Computed values

According to r²SCAN, niobium on the gallium site (Nb_Ga) in CuAu-type GaInAs2 (ordered phase of the alloy, minimum-energy defect configuration at each q) (remark: not checked against measurements) has a defect relaxation volume for q = 0 of 7.9 Å³, a biaxial strain coefficient of the formation energy, (001) plane, tensile strain positive, charge state q = 0 of -46 meV/% and a dE_f/dε for uniaxial stress along tetragonal [100], tension positive, charge state 0 of -23 meV/%.
According to DD-r²SCAN, S on As's site next to Sn on Ga's site in zinc-blende GaAs (F-43m) (in its lowest form at each charge) (remark: the pair may not be bound) has a relaxation volume (charge state +2, electron reservoir at the VBM) of 12.0 Å³, an Ω_rel for q = +2 with E_F at the conduction-band minimum of 48.5 Å³, a gradient of formation energy against tensile biaxial strain, (001) plane, charge +2, p-type limit (E_F at VBM) of -64 meV/%, a lowest slope of formation energy vs. tensile strain among defect orientations, uniaxial stress along [110], charge +2, Fermi level at the valence band maximum of -33 meV/% and a strain coefficient of the formation energy (tension positive) for uniaxial loading along [110] with free lateral relaxation, most positive over orientations, charge +2, Fermi level at E_V of -30 meV/%.
According to DD-r²SCAN, fluorine on the oxygen site adjacent to silver on the zinc site (F_O–Ag_Zn) in wurtzite zinc monoxide (P63mc, #186) (most stable configuration of each charge state) (remark: not checked against measurements) has a relaxation volume (charge state +1, electron reservoir at the VBM) of 10.6 Å³, an Ω_rel for q = +1 with E_F at the conduction-band minimum of 13.1 Å³, a gradient of formation energy against tensile biaxial strain, (001) plane, charge +1, p-type limit (E_F at VBM) of -190 meV/%, a lowest slope of formation energy vs. tensile strain among defect orientations, uniaxial stress along [100], charge +1, Fermi level at the valence band maximum of -81 meV/% and a strain coefficient of the formation energy (tension positive) for uniaxial loading along [100] with free lateral relaxation, most positive over orientations, charge +1, Fermi level at E_V of -38 meV/%.
According to DD-r²SCAN, chlorine on the oxygen site adjacent to chlorine on the oxygen site (Cl_O–Cl_O) in alpha-aluminum(III) oxide (most stable configuration of each charge state) (remark: not checked against measurements) has a relaxation volume (charge state +2, electron reservoir at the VBM) of 24.7 Å³, an Ω_rel for q = +2 with E_F at the conduction-band minimum of 40.8 Å³, a gradient of formation energy against tensile biaxial strain, (001) plane, charge +2, p-type limit (E_F at VBM) of -411 meV/%, a lowest slope of formation energy vs. tensile strain among defect orientations, uniaxial stress along [100], charge +2, Fermi level at the valence band maximum of -175 meV/% and a strain coefficient of the formation energy (tension positive) for uniaxial loading along [100] with free lateral relaxation, most positive over orientations, charge +2, Fermi level at E_V of -124 meV/%.
According to HSEsol, silicon on the germanium site adjacent to aluminum on the germanium site (Si_Ge–Al_Ge) in rutile germanium(IV) oxide (P42/mnm, #136) (most stable configuration of each charge state) (remark: not checked against measurements) has a defect relaxation volume for q = 0 of -3.9 Å³.
According to DD-r²SCAN, Bi on Si's site next to S on Si's site in diamond cubic Si (Fd-3m) (in its lowest form at each charge) has a defect relaxation volume for q = 0 of 12.6 Å³, a biaxial strain coefficient of the formation energy, (001) plane, tensile strain positive, charge state q = 0 of -99 meV/%, a minimum ∂E_form/∂ε over orientations, uniaxial tension along [110] with lateral relaxation, charge state 0 of -78 meV/% and a dE_f/dε for uniaxial stress ∥ [110] (ε > 0 in tension, q = 0, max. over orientations) of -14 meV/%.
According to r²SCAN, interstitial helium (He_i) in niobium trialuminide (I4/mmm, #139) (most stable position, He coordination: 5 Al) (remark: rough, from a coarse k-mesh) has a trace of the relaxation volume tensor of 7.9 Å³.
According to r²SCAN, scandium on the silicon site adjacent to fluorine on the carbon site (Sc_Si–F_C) in 4H-carborundum (most stable configuration of each charge state) (remark: not checked against measurements) has a relaxation volume (charge state +2, electron reservoir at the VBM) of 11.1 Å³, an Ω_rel for q = +2 with E_F at the conduction-band minimum of 11.9 Å³, a gradient of formation energy against tensile biaxial strain, (001) plane, charge +2, p-type limit (E_F at VBM) of -390 meV/%, a lowest slope of formation energy vs. tensile strain among defect orientations, uniaxial stress along [100], charge +2, Fermi level at the valence band maximum of -164 meV/% and a strain coefficient of the formation energy (tension positive) for uniaxial loading along [100] with free lateral relaxation, most positive over orientations, charge +2, Fermi level at E_V of -152 meV/%.